| crystal | case | theory | remark | shift of the onset of the O K-edge absorption (relative to the same atom without the defect) [eV] | shift of the centroid of the O K-edge absorption (relative to the same atom without the defect) [eV] |
|---|---|---|---|---|---|
| non-crystalline InGaZnO4 | O atom (of a hydroxyl; neighbours Ga at 1.90 Å (which has 4 O), In at 2.17 Å (5 O); H at 0.981 Å; 0.98 Å from the defect) at interstitial H (charge +1; as a hydroxyl; nearest metals Ga at 2.5 Å, Ga at 2.6 Å, In at 2.6 Å, Ga at 2.9 Å and Zn at 3.1 Å) | r²SCAN with a full core hole | such values missed their lab check; a learned potential made the glass | 2.80 | 1.05 |